DFT results

Sc2PBi [No. 194], 0.5 GPa; HSE06; calculated band gap 0.00 eV
Ba2CaSnSe4 [No. 10]; PBEsol (remark: doubtful); hole conductivity effective mass (directional harmonic mean) 0.540 m_e
Ba3P2O2S6 [No. 164]; LDA; mean atomic volume 22.8 Å3/atom
Na2SrAsF [No. 123]; PBEsol; formation energy -1.55 eV atom⁻¹
CaPtAs2O8 [No. 12], ε_biax = -1% in the (001) plane; PBE0; mean atomic volume 13.0 Å3/atom
Ru2NiPtO8 [No. 71]; PBEsol; B_0 235 GPa
MgYAg2 [No. 123]; PET-OMAD-S (machine-learned potential); mean atomic volume 20.5 Å3/atom
Zr2Ta2Au [I4/mmm]; HSE06; calculated band gap 0.00 eV